First-principles data

formula, system, method, remark, "base-10 logarithm of the equilibrium fractional coverage of the intact adsorbate at 250 °C, without reactions"
aminated monoclinic HfO2(001) with 3.8 × 10¹⁴ cm⁻² bridging NH2 and 3.8 × 10¹⁴ cm⁻² bridging OH, "tricarbonyl(trimethylenemethane)ruthenium adsorbed, A = 1.06 nm², P = 10 Pa", transition-state theory on ωB97M-V//r²SCAN+rVV10, "not checked against measurements; a lower, reacted state exists; the slab has a lower form", -7.0
bare Ru(0001) slab, "RuO4 adsorbed on a full inhibitor layer of octylphosphonic acid (bound by OctPO3H2 → PC8H18O3* + ½ H2; 5.7 per nm²), less one molecule per cell,, A = 1.57 nm², P = 10 Pa", transition-state theory on rev-vdW-DF2//r²SCAN+rVV10, "not checked against measurements; the adsorbed precursor is ionized, so this holds only at about one per cell; the reference layer relaxed to a lower form; with estimated vibrations", -0.4
amorphous SiO2 with 4.1 OH/nm², "tris(tert-butoxy)(hydroxy)silane adsorbed on a full inhibitor layer of (dimethylamino)trimethylsilane (bound by SiMe3(NMe2) + H* → SiC3H9* + C2H7N; 2.8 per nm²), less one molecule per cell,, A = 1.45 nm², P = 10 Pa", transition-state theory on HSE06-D3(BJ)//r²SCAN+rVV10, not checked against measurements; one patch of a glass that a learned potential made; the slab has a lower form; with estimated vibrations, -6.9
"TiN(111) capped by 1 ML O in the next-layer N positions, with one in three O bearing H", "dicarbonyl(cyclopentadienyl)cobalt adsorbed, A = 0.93 nm², P = 10 Pa", transition-state theory on r²SCAN+rVV10, not checked against measurements, -5.2
bare W(110) slab, "bis(acetylacetonato)dioxomolybdenum adsorbed on a full inhibitor layer of bis(dimethylamino)dimethylsilane (bound by SiMe2(NMe2)2 → SiC4H12N* + C2H6N*; 1.3 per nm²), A = 1.48 nm², P = 10 Pa", transition-state theory on r²SCAN+rVV10, "not checked against measurements; the inhibitors move aside, over an unknown barrier; with estimated vibrations", 0.0